Simulation summary

| formula | symmetry | case | theory | remark | result | experiment |
|---|---|---|---|---|---|---|
| Ge1 Hf1 O8 Pb1 Si1 | Imm2, #44 | - | SevenNet-0 (machine-learned potential) | - | softest optical mode frequency at q = 0 (negative if unstable) 49.44 cm-1 | - |
| Fe1 Mn1 Ni6 | P4/mmm, #123 | - | WC | - | magnetic moment per atom 1.23 μ_B/atom | - |
| Cd4PTe2Br | Pmm2 | +2.4% uniaxial strain along [100] | PW91 | - | V/N 33.9 Å³ per atom | - |
| S | P3221 | at 1.5 GPa | PBE+D3(BJ) | - | a-axis length 4.092 Å; c 4.422 Å; calculated density 2.491 g cm⁻³; average nearest-neighbor distance ⟨dNN⟩ 2.080 Å; smallest first-neighbour distance of sulfur 2.080 Å; distance from sulfur to the furthest atom in its first coordination sphere 2.080 Å | S (octahedral (orthorhombic), Fddd) at ambient pressure: density = 2.07 g/cm³ (273 K) |
| Ag1 Co2 | P-3m1, #164 | - | EAM (force field) | - | softest optical mode frequency at q = 0 (negative if unstable) 81.68 cm-1 | - |
| Cr1 Hf1 N3 Zr1 | P3m1, #156 | - | PBEsol | - | N(E) within ~0.4 eV of EF 0.305 states/eV per atom; largest on-site spin moment 1.719 Bohr magnetons | - |
| TiNbCu6 | Pmm2 | - | PBEsol | - | calculated band gap 0.00 eV | - |
| ZrS2 | - | sheet, +1% uniaxial strain along a shortest lattice vector | GFN1-xTB (tight binding) | - | E_strained − E_unstrained 0.592 meV atom⁻¹; uniaxial stress (tension positive) 0.457 N/m | - |
| Ag2CoPb | Fm-3m | - | PBE | not the ground state | calculated band gap 0.00 eV | - |
| Al2 As5 B2 In4 Sb3 | Amm2, #38 | - | PET-OMAD-S+D3(BJ) (machine-learned potential) | - | enthalpy of formation 0.07 eV per atom | - |
| NaTlO | P63mc | +1% biaxial strain in the (0001) plane | PBEsol | - | strain component in the direction normal to (0001) -0.263 % | - |
| KNaGeAs2 | Ima2 | - | PBE | - | V/N 29.3 Å³ per atom | - |
| Hf1 Mo2 N3 | P-3m1, #164 | - | PBEsol | - | enthalpy of formation -0.86 eV per atom | - |
| Mn2 S1 Se1 | P-6m2, #187 | uniaxial strain ∥ [1-100]: +2%, transverse dimensions constant | PBEsol | - | calculated band gap 0.00 eV | - |
| H3 K1 Mn1 | Pm-3m, #221 | at the lattice parameters of RbMnH3 | SevenNet-0 (machine-learned potential) | - | Hill-averaged shear modulus GH 22.34 GPa; aggregate Young's modulus Y (VRH) 50.15 GPa; ν_VRH 0.122; aggregate compressional wave velocity VP 4.522 km s⁻¹; shear sound speed (polycrystalline) 2.966 km s⁻¹; θD from the mean sound velocity 414.7 K | - |
| Ni1 Si1 V1 | Pnma, #62 | - | PBE | - | V/N 12.2 Å³ per atom | - |